According to GGA-PBEsol, GaIn<sub>2</sub>P<sub>2</sub>Sb (Imm2, #44) (remark: without LO-TO splitting) has a highest Γ-point phonon frequency of 346 1/cm.
According to GGA-PBEsol, FeNi2 (I41/amd) (remark: without LO-TO splitting) has a highest Γ-point phonon frequency of 291 1/cm.
According to rVV10, TiSnTaS6 (Cm) (remark: without LO-TO splitting) has a highest Γ-point phonon frequency of 353 1/cm.
According to PET-MAD-S 1.6+D3(BJ) (machine-learned potential), Bi<sub>2</sub>Po<sub>3</sub> (R-3m, #166) (remark: without LO-TO splitting) has a highest Γ-point phonon frequency of 110 1/cm.
At the SevenNet-l3i5 (machine-learned potential) level, YMoN3 (Pmc21) (remark: without LO-TO splitting) shows a highest Γ-point phonon frequency of 783 1/cm.
According to LDA, Mn<sub>4</sub>P<sub>2</sub>U (P4<sub>2</sub>/mnm, #136) (remark: without LO-TO splitting) has a highest Γ-point phonon frequency of 448 1/cm.
According to EAM (force field), AlAuTi (I4mm, #107) (remark: doubtful: it relaxed to a cell whose proportions differ from the given one's by over 8%; without LO-TO splitting) has a highest Γ-point phonon frequency of 225 1/cm.
At the GGA-PBEsol level, Ir<sub>2</sub>VZn (P4/mmm, #123) (remark: without LO-TO splitting) shows a highest Γ-point phonon frequency of 293 1/cm.
At the GGA-PBEsol level, Ag<sub>3</sub>F<sub>2</sub>S (Immm, #71) (remark: without LO-TO splitting) shows a highest Γ-point phonon frequency of 293 1/cm.
According to GGA-PBEsol, BiCuSnTe<sub>3</sub> (P2<sub>1</sub>/m, #11) (remark: without LO-TO splitting) has a highest Γ-point phonon frequency of 220 1/cm.
At the GGA-PBEsol level, Ga<sub>6</sub>La<sub>2</sub>Ni (Fm-3m, #225) (remark: without LO-TO splitting) shows a highest Γ-point phonon frequency of 200 1/cm.
At the PET-OMat-S (machine-learned potential) level, Hf2FePtSb2 (I-42d) (remark: without LO-TO splitting) shows a highest Γ-point phonon frequency of 248 1/cm.